Crystal; Symmetry; Method; Specific surface energy [J m⁻²]
beta-sodium gallate (0 1 1) surface; -; DFT-r2SCAN; 1.25
Ta8B11 (0 0 1) surface; Imm2, #44; DFT-r2SCAN; 3.94